PBE0-D3(BJ)/SMD//B3LYP-D4 gives the oxidative attack of Br2 on the In–As bond of the In(OH)2(H2O)–AsH2 cluster model of InAs in water (alternative path (not the lowest found) via multi-step oxidation, 3 extra explicit waters, 1 M etchant) (remark: this method missed its lab check; rough, as a constrained structure stands in for a saddle; the metal has fewer neighbors than in many solids, so may react far more easily than its film; the metal may hold too few waters; ωB97M-V's barriers on metals are below measured ones) a Gibbs energy barrier at 25 °C (largest rise from the reactants or any minimum reached first) of 18.3 kJ/mol.
B3LYP-D4/C-PCM with no outer waters predicts that aqueous [RuO2(OH)(H2O)2]⁺ (trigonal bipyramidal, singlet) (remark: a closed shell was kept, though an open one is lower) has a O-H bond length of the most positive H of 0.977 Å, a zero-point energy of 190.9 kJ/mol and a coordination number of Ru of 5.
r2SCAN+rVV10 gives perovskite CaTiO3 (stress-free, space group Pnma) (remark: not checked against measurements) a mean bond length of Ca of 2.462 Å, a shortest bond of Ca of 2.330 Å, an effective coordination number of Ca of 7.7, a largest displacement of Ca from its ideal site of 0.23 Å, a mean bond length of Ti of 1.953 Å and a shortest bond of Ti of 1.948 Å.
PBEsol (partly with r2SCAN force constants) + T-matrix and Boltzmann transport predicts that iron at the gallium position (Fe_Ga) in rhombohedral indium gallium zinc oxide (R3m) (ordered model, charge state 0, 5 unpaired spins, defect density 1e20 cm^-3, relaxation time approximation at 300 K) (remark: the same calculation in r2SCAN missed its lab check; leaves out scattering by the defect's spin or reorientation; the real, disordered material conducts heat much less well) has a phonon frequency (below which 50% of the heat is carried) of 1.7 THz and a phonon mean free path (below which 50% of the heat is carried) of 170 nm.